First-principles data

formula & system & method & remark & ¹⁷O quadrupolar coupling constant C_Q [MHz] \\
\hline
amorphous InGaZnO4 (cooled at 3 K/ps) & O atom (bonded to 2 In, 1 Ga and 1 Zn; 3.76 Å from the defect) at interstitial H (charge -1; as a hydroxyl; nearest metals Zn at 2.3 Å, Ga at 2.3 Å, In at 2.5 Å, Ga at 2.8 Å and In at 2.8 Å) & HSE06 on r2SCAN geometries & such values missed their lab check; a learned potential made the glass; it may ionize in a larger cell; metals trap two of the electrons, and in HSE06 such forms are almost never as stable as charge +1 & 1.75 \\